[SevenNet-0 (machine-learned potential)] Sr2TiPbO6 [P4/mmm]: formation enthalpy = -2.4 eV atom⁻¹
[r²SCAN] Mg2CaHgS4 [R3m] (remark: doubtful: it includes the strain energy of another functional's geometry): formation enthalpy = -1.4 eV atom⁻¹
[SevenNet-l3i5+D3(BJ) (machine-learned potential)] Hf₂GeSiO₈ [I-4m2]: formation enthalpy = -3.0 eV atom⁻¹
[TPSS] AlSb [P6₃/mmc]: formation enthalpy = 0.0 eV atom⁻¹ [experimental value: AlSb (cubic, F-43m): formation enthalpy = -50.2 kJ/mol (298 K)]